Computed values

formula & symmetry & method & result \\
\hline
GdNi$_{2}$RhB (gadolinium nickel rhodium boride) & P4/mmm, tetragonal & r2SCAN & largest atomic moment 7.01 μB; magnetisation 1.27 T; size of the spin polarisation at Fermi level 35 %; lead of parallel spins over the best other order 3 meV per magnetic atom \\
Sr$_{2}$BiTaO$_{6}$ (strontium bismuth tantalum oxide) & R3, rhombohedral & HSE06 & calculated least direct gap 4.23 eV; density 7.22 g/cm³; energy above competing phases 50 meV/atom \\